Al3BP3Sb in Amm2
functional: evGW0@PBEsol
theoretical VBM–CBM gap: 1.34 eV

ordered GaP0.2As0.4Sb0.4 in R3m
functional: TASK
theoretical VBM–CBM gap: 0.29 eV